Simulation summary

Q: What does r²SCAN give for In at infinite dilution in SrCu<sub>4</sub>Sn<sub>2</sub> (space group I4/mcm, tetragonal) (remark: it replaces Sn; with a chemical potential of -0.28 eV for the replaced atom)?
A: The heat of solution from its element is -0.15 eV.

Task: estimate the DD-RSH-CAM result for yttrium incorporated on the silicon sublattice (Y<sub>Si</sub>) in alpha-Si<sub>3</sub>N<sub>4</sub> (site 6c at 0.08 0.51 0).
Answer: transition level above valence band (+3/+2) 0.46 eV, transition level below conduction band (+3/+2) 6.84 eV, transition level above valence band (+2/+1) 0.87 eV, transition level below conduction band (+2/+1) 6.42 eV, transition level above valence band (+1/0) 1.17 eV and transition level below conduction band (+1/0) 6.13 eV

Q: What does HSE give for the (100) surface plane of Pb<sub>2</sub>Ti<sub>3</sub>O<sub>8</sub> (space group C2/m, monoclinic) (Pb termination above O, from the bulk band edges)?
A: The ionization potential is 4.98 eV.

Q: What does HSE give for the (110) surface plane of Ag<sub>2</sub>AlBSe<sub>4</sub> (space group I-4, tetragonal) (Se termination above AgAl, from the bulk band edges)?
A: The electron affinity is 3.72 eV.